Compound	Space group	System	Functional	Remark	Result
cubic strontium platinum germanide (SrPtGe)	P2_13, #198	(111) facet, terminated by Sr over Ge	r2SCAN	-	vacuum work function 3.52 eV
Fe5Si	P-3m1	(10-10) surface, ending in 2 Fe over FeSi	r2SCAN	-	μ_loc (topmost Fe atoms) 2.87 μ_B
LiB6C	Amm2	(120) surface, ending in LiB over 2 B	r2SCAN	-	vacuum work function 4.55 eV
rhombohedral As3Hf2NaO12	R-3c, #167	Mo_As	r2SCAN with HSE06 band edges	-	300 K emission peak width (FWHM) for capture of a VBM hole by the 0 charge state 0.86 eV
orthorhombic uranium palladium germanide (UPdGe)	Pnma, #62	(101) facet, terminated by U2PdGe over PdGe	r2SCAN	-	change in distance of the outermost U atoms from the slab midplane on relaxation -0.05 Å; change in distance of the outermost Pd atoms from the slab midplane on relaxation -0.32 Å; change in distance of the outermost Ge atoms from the slab midplane on relaxation -0.07 Å
tetragonal lithium scandium oxide (LiScO2)	I4_1/amd, #141	Pr_Li	r2SCAN with HSE06 band edges	-	300 K emission peak width (FWHM) for capture of a VBM hole by the +1 charge state 0.57 eV
monoclinic chromium titanium telluride (CrTiTe4)	C2/m, #12	-	r2SCAN+rVV10	-	shortest Cr–Te bond length 2.72 Å; shortest Ti–Te bond length 2.75 Å
monoclinic vanadium oxide (V2O5)	Cc, #9	Vac_O, site 4a at 0.52 0.16 0.02	r2SCAN with HSE06 band edges	further charges may be stable	E(+2/+1) - E_VBM 2.18 eV; E_CBM - E(+2/+1) 0.80 eV